β-Si3N4(0001) with 6.0 NH2 and 6.0 NH per nm², etch step (*N)2(*NH)Si(CF3) + HF(g) → (*N)2(*NH)SiF + CHF3(g) (HF replacing CF3), 1.50 nm² cell / transition-state theory on HSE06-D3(BJ)//r²SCAN+rVV10 with a ωB97M-V cluster correction (remark: r2SCAN+rVV10 missed its lab check on barriers; a higher saddle may lie on the way; a lower path may exist) / log10 of the forward rate per vacant site (s⁻¹) from the gas at a reactant partial pressure of 1 Torr and 25 °C: -32.3 / log10 of the forward rate per vacant site (s⁻¹) from the gas at a reactant partial pressure of 1 Torr and 250 °C: -16.7 / log10 of the forward rate per vacant site (s⁻¹) from the gas at a reactant partial pressure of 1 Torr and 600 °C: -8.3 / log10 of the rate constant in s⁻¹ for passage from the adsorbed state through the TS at 25 °C: -31.2 / log10 of the rate constant in s⁻¹ for passage from the adsorbed state through the TS at 250 °C: -11.7 / log10 of the rate constant in s⁻¹ for passage from the adsorbed state through the TS at 600 °C: -1.2
SiO₂(101) (α-cristobalite, 4.9 single silanols/nm²), reaction O-SnMe3* + NH3 → O-SnMe2(NH2)* + CH4 (co-reactant's ligand exchange; following O-H* + SnMe4 → O-SnMe3* + CH4; the grafted Sn is bonded to one O of the surface), computational cell spanning 1.63 nm^2 / transition-state theory on HSE06-D3(BJ)//r²SCAN+rVV10 with a ωB97M-V cluster correction (remark: r2SCAN+rVV10 missed its lab check on barriers; a higher saddle may lie on the way) / log10 of the gas-surface reaction rate per available site (s⁻¹) at a reactant partial pressure of 1 Torr and 100 °C: -13.8 / log10 of the gas-surface reaction rate per available site (s⁻¹) at a reactant partial pressure of 1 Torr and 200 °C: -10.6 / log10 of the gas-surface reaction rate per available site (s⁻¹) at a reactant partial pressure of 1 Torr and 300 °C: -8.4 / log10 of the gas-surface reaction rate per available site (s⁻¹) at a reactant partial pressure of 1 Torr and 400 °C: -6.9 / lg(k/s⁻¹) for passage over the barrier from the adsorbed state at 100 °C: -11.2 / lg(k/s⁻¹) for passage over the barrier from the adsorbed state at 200 °C: -6.4
bare Ge(100), with buckled dimers (p(2×2)), reaction SiH2Cl2 → SiH2Cl* + Cl* (dissociative adsorption), 1.28 nm² simulation cell / transition-state theory on rev-vdW-DF2//r²SCAN+rVV10 (remark: r2SCAN+rVV10 missed its lab check on barriers; a barrierless path may exist) / log10 of the rate in s⁻¹ per unoccupied site for gas-phase reactant at 1 Torr crossing the barrier at 100 °C: 1.2 / log10 of the rate in s⁻¹ per unoccupied site for gas-phase reactant at 1 Torr crossing the barrier at 200 °C: 1.1 / log10 of the rate in s⁻¹ per unoccupied site for gas-phase reactant at 1 Torr crossing the barrier at 300 °C: 1.0 / log10 of the rate in s⁻¹ per unoccupied site for gas-phase reactant at 1 Torr crossing the barrier at 400 °C: 1.0 / common logarithm of the rate constant in s⁻¹ for the adsorbed reactant to cross the barrier at 100 °C: 7.5 / common logarithm of the rate constant in s⁻¹ for the adsorbed reactant to cross the barrier at 200 °C: 8.3
clean Ge(001)-2×1, reaction SiHCl3(g) → SiCl3* + H* (dissociative adsorption; SiCl3 goes to the Sn atom and H to the Ge atom) at the two atoms of one dimer (bare Ge and bare Sn), 2.56 nm² cell / transition-state theory on r²SCAN+rVV10 (remark: this method missed its lab check on barriers) / log10 of the rate in s⁻¹ per unoccupied site for gas-phase reactant at 1 Torr crossing the barrier at 300 °C: -2.3 / log10 of the rate in s⁻¹ per unoccupied site for gas-phase reactant at 1 Torr crossing the barrier at 400 °C: -1.8 / log10 of the rate in s⁻¹ per unoccupied site for gas-phase reactant at 1 Torr crossing the barrier at 500 °C: -1.4 / common logarithm of the rate constant in s⁻¹ for the adsorbed reactant to cross the barrier at 300 °C: 5.2 / common logarithm of the rate constant in s⁻¹ for the adsorbed reactant to cross the barrier at 400 °C: 6.2 / common logarithm of the rate constant in s⁻¹ for the adsorbed reactant to cross the barrier at 500 °C: 6.9
F-covered Si₀.₅Ge₀.₅(100) surface (2×1, 1 F on each dimer atom), etch step (*Ge)(*Si)GeF2 + HF(g) → (*Ge)GeF3 + *SiH (HF breaking the Ge-Si back bond; once the site has reacted with 1 F2), at the Ge initially bonded to F at 1.72 and 1.78 Å, Si at 2.40 Å and Ge at 2.43 Å, breaking its 2.40 Å bond, 1.22 nm² cell / transition-state theory on HSE06-D3(BJ)//r²SCAN+rVV10 (remark: r2SCAN+rVV10 missed its lab check on barriers; one random arrangement of the alloy) / log10 of the forward rate per vacant site (s⁻¹) from the gas at a reactant partial pressure of 1 Torr and 25 °C: -24.0 / log10 of the forward rate per vacant site (s⁻¹) from the gas at a reactant partial pressure of 1 Torr and 250 °C: -12.5 / log10 of the forward rate per vacant site (s⁻¹) from the gas at a reactant partial pressure of 1 Torr and 600 °C: -6.3 / log10 of the rate constant in s⁻¹ for passage from the adsorbed state through the TS at 25 °C: -20.3 / log10 of the rate constant in s⁻¹ for passage from the adsorbed state through the TS at 250 °C: -6.1 / log10 of the rate constant in s⁻¹ for passage from the adsorbed state through the TS at 600 °C: 1.5
hydroxylated (0001) surface of α-Al₂O₃ with a bridging OH density of 15.3 nm⁻², reaction (O)2AlMe* + H2O → (O)2Al(OH)* + CH4 (co-reactant's ligand exchange; following O-H* + AlMe3 → O-AlMe2* + CH4 and then O-H* + O-AlMe2* → (O)2AlMe* + CH4; the grafted Al is bonded to two O and one OH of the surface), 1.37 nm² simulation cell / transition-state theory on HSE06-D3(BJ)//r²SCAN+rVV10 (remark: r2SCAN+rVV10 missed its lab check on barriers) / log10 of the rate in s⁻¹ per unoccupied site for gas-phase reactant at 1 Torr crossing the barrier at 100 °C: -5.8 / log10 of the rate in s⁻¹ per unoccupied site for gas-phase reactant at 1 Torr crossing the barrier at 200 °C: -4.2 / log10 of the rate in s⁻¹ per unoccupied site for gas-phase reactant at 1 Torr crossing the barrier at 300 °C: -3.2 / log10 of the rate in s⁻¹ per unoccupied site for gas-phase reactant at 1 Torr crossing the barrier at 400 °C: -2.4 / common logarithm of the rate constant in s⁻¹ for the adsorbed reactant to cross the barrier at 100 °C: -3.3 / common logarithm of the rate constant in s⁻¹ for the adsorbed reactant to cross the barrier at 200 °C: 0.0
bare GaN(10-10), etch step NF3(g) → 3 F (each on 1 Ga) + N (on 1 N), which frees N2, with the surface's Ga-N formed, and Ga-N and Ga-N parted (NF3 breaking its N-F bond), 0.99 nm² cell / transition-state theory on RPBE//r²SCAN+rVV10 (remark: not checked against measurements) / log10 of the forward rate per vacant site (s⁻¹) from the gas at a reactant partial pressure of 1 Torr and 25 °C: -3.3 / log10 of the forward rate per vacant site (s⁻¹) from the gas at a reactant partial pressure of 1 Torr and 250 °C: -0.8 / log10 of the forward rate per vacant site (s⁻¹) from the gas at a reactant partial pressure of 1 Torr and 600 °C: 0.7
H/Si(001)-(2×1) with rebonded SB-type steps, reaction SiH3(g) + H* → SiH4(g) (abstraction by a radical) at a surface Si atom that is rebonded to a step, 4.73 nm² simulation cell / transition-state theory on HSE06-D3(BJ)//r²SCAN+rVV10 with a ωB97M-V cluster correction (remark: r2SCAN+rVV10 missed its lab check on barriers; a barrierless path may exist) / log10 of the rate in s⁻¹ per unoccupied site for gas-phase reactant at 1 Torr crossing the barrier at 400 °C: 4.5 / log10 of the rate in s⁻¹ per unoccupied site for gas-phase reactant at 1 Torr crossing the barrier at 600 °C: 4.6 / log10 of the rate in s⁻¹ per unoccupied site for gas-phase reactant at 1 Torr crossing the barrier at 800 °C: 4.6 / log10 of the rate in s⁻¹ per unoccupied site for gas-phase reactant at 1 Torr crossing the barrier at 1000 °C: 4.7
Cl-terminated m-HfO₂(-111) (9.2 Cl nm⁻²), ligand transfer Cl* + Ga(CH3)3 → CH3* + GaCl(CH3)2, which hands CH3 to a top Hf atom (originally bonded to 4 O and 3 Cl), in-plane supercell area: 1.31 nm2 / transition-state theory on RPBE//r²SCAN+rVV10 (remark: r2SCAN+rVV10 missed its lab check on barriers; a lower path may exist; includes the strain of a crowded layer; the saddle may be that of another motion) / base-10 logarithm of the forward rate per unoccupied site in s⁻¹, from the gas at 1 Torr, 150 °C: -28.6 / base-10 logarithm of the forward rate per unoccupied site in s⁻¹, from the gas at 1 Torr, 250 °C: -23.4 / base-10 logarithm of the forward rate per unoccupied site in s⁻¹, from the gas at 1 Torr, 350 °C: -19.9
(2×2) reconstruction of clean GaAs(111)B, reaction Zn(C2H5)2(g) → ZnC2H5* + C2H5* (dissociative adsorption) at two atoms of one trimer (bare As and bare As), 1.66 nm² simulation cell / transition-state theory on r²SCAN+rVV10 (remark: this method missed its lab check on barriers) / log10 of the rate in s⁻¹ per unoccupied site for gas-phase reactant at 1 Torr crossing the barrier at 400 °C: -1.3 / log10 of the rate in s⁻¹ per unoccupied site for gas-phase reactant at 1 Torr crossing the barrier at 550 °C: -1.0 / log10 of the rate in s⁻¹ per unoccupied site for gas-phase reactant at 1 Torr crossing the barrier at 700 °C: -0.7 / common logarithm of the rate constant in s⁻¹ for the adsorbed reactant to cross the barrier at 400 °C: 7.6 / common logarithm of the rate constant in s⁻¹ for the adsorbed reactant to cross the barrier at 550 °C: 8.5 / common logarithm of the rate constant in s⁻¹ for the adsorbed reactant to cross the barrier at 700 °C: 9.1
clean (110)-oriented InAs surface, reaction Si2H6(g) → SiH3* + SiH3* (dissociative adsorption; SiH3 goes to the In atom and SiH3 to the As atom) at two bonded surface atoms (bare In and bare As), 1.57 nm² simulation cell / transition-state theory on rev-vdW-DF2//r²SCAN+rVV10 (remark: r2SCAN+rVV10 missed its lab check on barriers) / log10 of the rate in s⁻¹ per unoccupied site for gas-phase reactant at 1 Torr crossing the barrier at 400 °C: -5.4 / log10 of the rate in s⁻¹ per unoccupied site for gas-phase reactant at 1 Torr crossing the barrier at 550 °C: -4.0 / log10 of the rate in s⁻¹ per unoccupied site for gas-phase reactant at 1 Torr crossing the barrier at 700 °C: -3.0 / common logarithm of the rate constant in s⁻¹ for the adsorbed reactant to cross the barrier at 400 °C: 1.9 / common logarithm of the rate constant in s⁻¹ for the adsorbed reactant to cross the barrier at 550 °C: 3.8 / common logarithm of the rate constant in s⁻¹ for the adsorbed reactant to cross the barrier at 700 °C: 5.1